Simulation summary

formula, system, method, remark, result
free pair of neutral beryllium and gallium atoms, "vs. Ecm, classical scattering on the repulsive part of V(r), lowest state found", scalar-relativistic ωB97M-V, not checked against measurements, momentum-transfer cross section (at 100 eV) 1.88 Å²; momentum-transfer cross section (at 300 eV) 0.981 Å²; momentum-transfer cross section (at 1000 eV) 0.410 Å²; momentum-transfer cross section (at 3000 eV) 0.160 Å²
free pair of neutral sodium and antimony atoms, "vs. Ecm, classical scattering on the repulsive part of V(r), lowest state found", scalar-relativistic LDA, not checked against measurements, momentum-transfer cross section (at 100 eV) 3.58 Å²; momentum-transfer cross section (at 300 eV) 2.17 Å²; momentum-transfer cross section (at 1000 eV) 1.07 Å²; momentum-transfer cross section (at 3000 eV) 0.506 Å²
an isolated pair of neutral Br and La atoms, "lowest electronic state found, classical scattering by the repulsive part of the potential, by centre-of-mass energy", scalar-relativistic CCSD(T), "not checked against measurements; less sure, as one determinant describes the pair poorly", momentum-transfer cross section (at 100 eV) 5.67 Å²; momentum-transfer cross section (at 300 eV) 3.45 Å²; momentum-transfer cross section (at 1000 eV) 1.84 Å²; momentum-transfer cross section (at 3000 eV) 0.962 Å²
free pair of neutral molybdenum and rhodium atoms, "vs. Ecm, classical scattering on the repulsive part of V(r), lowest state found", scalar-relativistic ωB97M-V, not checked against measurements, momentum-transfer cross section (at 100 eV) 4.44 Å²; momentum-transfer cross section (at 300 eV) 3.00 Å²; momentum-transfer cross section (at 1000 eV) 1.78 Å²; momentum-transfer cross section (at 3000 eV) 0.955 Å²
free pair of neutral molybdenum and tellurium atoms, "vs. Ecm, classical scattering on the repulsive part of V(r), lowest state found", scalar-relativistic ωB97M-V, not checked against measurements, momentum-transfer cross section (at 100 eV) 5.57 Å²; momentum-transfer cross section (at 300 eV) 3.49 Å²; momentum-transfer cross section (at 1000 eV) 1.91 Å²; momentum-transfer cross section (at 3000 eV) 1.04 Å²
free pair of neutral iron and xenon atoms, "vs. Ecm, classical scattering on the repulsive part of V(r), lowest state found", scalar-relativistic LDA, not checked against measurements, momentum-transfer cross section (at 100 eV) 4.42 Å²; momentum-transfer cross section (at 300 eV) 2.78 Å²; momentum-transfer cross section (at 1000 eV) 1.51 Å²; momentum-transfer cross section (at 3000 eV) 0.796 Å²
an isolated pair of neutral Mg and K atoms, "lowest electronic state found, classical scattering by the repulsive part of the potential, by centre-of-mass energy", scalar-relativistic Hartree-Fock, not checked against measurements, momentum-transfer cross section (at 100 eV) 3.27 Å²; momentum-transfer cross section (at 300 eV) 1.62 Å²; momentum-transfer cross section (at 1000 eV) 0.720 Å²; momentum-transfer cross section (at 3000 eV) 0.298 Å²
free pair of neutral sulfur and potassium atoms, "vs. Ecm, classical scattering on the repulsive part of V(r), lowest state found", scalar-relativistic r2SCAN, not checked against measurements, momentum-transfer cross section (at 100 eV) 3.40 Å²; momentum-transfer cross section (at 300 eV) 1.96 Å²; momentum-transfer cross section (at 1000 eV) 0.849 Å²; momentum-transfer cross section (at 3000 eV) 0.367 Å²
free pair of neutral boron and cesium atoms, "vs. Ecm, classical scattering on the repulsive part of V(r), lowest state found", scalar-relativistic Hartree-Fock, not checked against measurements, momentum-transfer cross section (at 100 eV) 3.18 Å²; momentum-transfer cross section (at 300 eV) 1.68 Å²
free pair of neutral chromium and osmium atoms, "vs. Ecm, classical scattering on the repulsive part of V(r), lowest state found", scalar-relativistic ωB97M-V, not checked against measurements, momentum-transfer cross section (at 100 eV) 3.90 Å²; momentum-transfer cross section (at 300 eV) 2.61 Å²; momentum-transfer cross section (at 1000 eV) 1.53 Å²; momentum-transfer cross section (at 3000 eV) 0.844 Å²
an isolated pair of neutral Si and Bi atoms, "lowest electronic state found, classical scattering by the repulsive part of the potential, by centre-of-mass energy", scalar-relativistic ωB97M-V, not checked against measurements, momentum-transfer cross section (at 100 eV) 4.36 Å²; momentum-transfer cross section (at 300 eV) 2.67 Å²; momentum-transfer cross section (at 1000 eV) 1.42 Å²; momentum-transfer cross section (at 3000 eV) 0.707 Å²
an isolated pair of neutral Fe and Pb atoms, "lowest electronic state found, classical scattering by the repulsive part of the potential, by centre-of-mass energy", scalar-relativistic ωB97M-V, not checked against measurements, momentum-transfer cross section (at 100 eV) 4.83 Å²; momentum-transfer cross section (at 300 eV) 3.02 Å²; momentum-transfer cross section (at 1000 eV) 1.67 Å²; momentum-transfer cross section (at 3000 eV) 0.918 Å²
an isolated pair of neutral N and I atoms, "lowest electronic state found, classical scattering by the repulsive part of the potential, by centre-of-mass energy", scalar-relativistic CCSD(T), not checked against measurements, momentum-transfer cross section (at 100 eV) 3.17 Å²; momentum-transfer cross section (at 300 eV) 1.83 Å²; momentum-transfer cross section (at 1000 eV) 0.869 Å²
free pair of neutral gallium and tantalum atoms, "vs. Ecm, classical scattering on the repulsive part of V(r), lowest state found", scalar-relativistic Hartree-Fock, not checked against measurements, momentum-transfer cross section (at 100 eV) 4.57 Å²; momentum-transfer cross section (at 300 eV) 2.87 Å²; momentum-transfer cross section (at 1000 eV) 1.63 Å²; momentum-transfer cross section (at 3000 eV) 0.918 Å²
free pair of neutral oxygen and tantalum atoms, "vs. Ecm, classical scattering on the repulsive part of V(r), lowest state found", scalar-relativistic CCSD(T), not checked against measurements, momentum-transfer cross section (at 100 eV) 2.70 Å²; momentum-transfer cross section (at 300 eV) 1.71 Å²; momentum-transfer cross section (at 1000 eV) 0.907 Å²; momentum-transfer cross section (at 3000 eV) 0.441 Å²
an isolated pair of neutral Al and Pd atoms, "lowest electronic state found, classical scattering by the repulsive part of the potential, by centre-of-mass energy", scalar-relativistic MP2, not checked against measurements, momentum-transfer cross section (at 100 eV) 3.59 Å²; momentum-transfer cross section (at 300 eV) 2.21 Å²; momentum-transfer cross section (at 1000 eV) 1.10 Å²; momentum-transfer cross section (at 3000 eV) 0.529 Å²
free pair of neutral potassium and tin atoms, "vs. Ecm, classical scattering on the repulsive part of V(r), lowest state found", scalar-relativistic MP2, not checked against measurements, momentum-transfer cross section (at 100 eV) 4.69 Å²; momentum-transfer cross section (at 300 eV) 2.73 Å²; momentum-transfer cross section (at 1000 eV) 1.41 Å²; momentum-transfer cross section (at 3000 eV) 0.693 Å²
an isolated pair of neutral Na and Rb atoms, "lowest electronic state found, classical scattering by the repulsive part of the potential, by centre-of-mass energy", scalar-relativistic CCSD(T), not checked against measurements, momentum-transfer cross section (at 100 eV) 3.43 Å²; momentum-transfer cross section (at 300 eV) 1.88 Å²; momentum-transfer cross section (at 1000 eV) 0.925 Å²; momentum-transfer cross section (at 3000 eV) 0.416 Å²
free pair of neutral sodium and zinc atoms, "vs. Ecm, classical scattering on the repulsive part of V(r), lowest state found", scalar-relativistic MP2, not checked against measurements, momentum-transfer cross section (at 100 eV) 2.79 Å²; momentum-transfer cross section (at 300 eV) 1.64 Å²; momentum-transfer cross section (at 1000 eV) 0.775 Å²; momentum-transfer cross section (at 3000 eV) 0.354 Å²
free pair of neutral beryllium and bromine atoms, "vs. Ecm, classical scattering on the repulsive part of V(r), lowest state found", scalar-relativistic Hartree-Fock, not checked against measurements, momentum-transfer cross section (at 100 eV) 2.22 Å²; momentum-transfer cross section (at 300 eV) 1.12 Å²; momentum-transfer cross section (at 1000 eV) 0.478 Å²; momentum-transfer cross section (at 3000 eV) 0.181 Å²
free pair of neutral germanium and silver atoms, "vs. Ecm, classical scattering on the repulsive part of V(r), lowest state found", scalar-relativistic CCSD(T), not checked against measurements, momentum-transfer cross section (at 100 eV) 4.41 Å²; momentum-transfer cross section (at 300 eV) 2.87 Å²
free pair of neutral sodium and gallium atoms, "vs. Ecm, classical scattering on the repulsive part of V(r), lowest state found", scalar-relativistic LDA, not checked against measurements, momentum-transfer cross section (at 100 eV) 2.79 Å²; momentum-transfer cross section (at 300 eV) 1.66 Å²; momentum-transfer cross section (at 1000 eV) 0.792 Å²; momentum-transfer cross section (at 3000 eV) 0.362 Å²
free pair of neutral aluminum and barium atoms, "vs. Ecm, classical scattering on the repulsive part of V(r), lowest state found", scalar-relativistic LDA, not checked against measurements, momentum-transfer cross section (at 100 eV) 4.54 Å²; momentum-transfer cross section (at 300 eV) 2.50 Å²; momentum-transfer cross section (at 1000 eV) 1.23 Å²; momentum-transfer cross section (at 3000 eV) 0.581 Å²
an isolated pair of neutral Ir and Au atoms, "lowest electronic state found, classical scattering by the repulsive part of the potential, by centre-of-mass energy", scalar-relativistic r2SCAN, not checked against measurements, momentum-transfer cross section (at 100 eV) 5.62 Å²; momentum-transfer cross section (at 300 eV) 3.78 Å²; momentum-transfer cross section (at 1000 eV) 2.28 Å²; momentum-transfer cross section (at 3000 eV) 1.34 Å²
free pair of neutral iodine and xenon atoms, "vs. Ecm, classical scattering on the repulsive part of V(r), lowest state found", scalar-relativistic CCSD(T), not checked against measurements, momentum-transfer cross section (at 100 eV) 6.63 Å²; momentum-transfer cross section (at 300 eV) 4.04 Å²
free pair of neutral helium and argon atoms, "vs. Ecm, classical scattering on the repulsive part of V(r), lowest state found", scalar-relativistic r2SCAN, this method missed its lab check on noble gases' repulsion below 80 eV, momentum-transfer cross section (at 100 eV) 1.28 Å²; momentum-transfer cross section (at 300 eV) 0.565 Å²; momentum-transfer cross section (at 1000 eV) 0.190 Å²; momentum-transfer cross section (at 3000 eV) 0.0552 Å²
free pair of neutral arsenic and rhenium atoms, "vs. Ecm, classical scattering on the repulsive part of V(r), lowest state found", scalar-relativistic MP2, not checked against measurements, momentum-transfer cross section (at 100 eV) 4.74 Å²; momentum-transfer cross section (at 300 eV) 3.03 Å²; momentum-transfer cross section (at 1000 eV) 1.71 Å²
an isolated pair of neutral Kr and Tc atoms, "lowest electronic state found, classical scattering by the repulsive part of the potential, by centre-of-mass energy", scalar-relativistic LDA, not checked against measurements, momentum-transfer cross section (at 100 eV) 4.71 Å²; momentum-transfer cross section (at 300 eV) 3.00 Å²; momentum-transfer cross section (at 1000 eV) 1.62 Å²; momentum-transfer cross section (at 3000 eV) 0.847 Å²
free pair of neutral selenium and lanthanum atoms, "vs. Ecm, classical scattering on the repulsive part of V(r), lowest state found", scalar-relativistic Hartree-Fock, not checked against measurements, momentum-transfer cross section (at 100 eV) 5.54 Å²; momentum-transfer cross section (at 300 eV) 3.37 Å²; momentum-transfer cross section (at 1000 eV) 1.81 Å²; momentum-transfer cross section (at 3000 eV) 0.947 Å²
free pair of neutral bromine and rubidium atoms, "vs. Ecm, classical scattering on the repulsive part of V(r), lowest state found", scalar-relativistic PBE0, not checked against measurements, momentum-transfer cross section (at 100 eV) 4.93 Å²; momentum-transfer cross section (at 300 eV) 2.90 Å²; momentum-transfer cross section (at 1000 eV) 1.50 Å²; momentum-transfer cross section (at 3000 eV) 0.787 Å²
free pair of neutral magnesium and xenon atoms, "vs. Ecm, classical scattering on the repulsive part of V(r), lowest state found", scalar-relativistic Hartree-Fock, not checked against measurements, momentum-transfer cross section (at 100 eV) 4.29 Å²; momentum-transfer cross section (at 300 eV) 2.40 Å²; momentum-transfer cross section (at 1000 eV) 1.20 Å²; momentum-transfer cross section (at 3000 eV) 0.557 Å²
an isolated pair of neutral Zr and In atoms, "lowest electronic state found, classical scattering by the repulsive part of the potential, by centre-of-mass energy", scalar-relativistic Hartree-Fock, not checked against measurements, momentum-transfer cross section (at 100 eV) 5.34 Å²; momentum-transfer cross section (at 300 eV) 3.28 Å²; momentum-transfer cross section (at 1000 eV) 1.84 Å²; momentum-transfer cross section (at 3000 eV) 0.984 Å²